Calculated properties

Compound  Space group  Method  Remark  Energy of mixing from Ga2O3 and Al2O3 in the C2/m structure [meV/atom]
Al3GaO6  Cm  DFT-PBE  doubtful: it includes the strain energy of another functional's geometry  2.071
monoclinic GaAlO3  C2/m  DFT-PBE  doubtful: it includes the strain energy of another functional's geometry  -5.996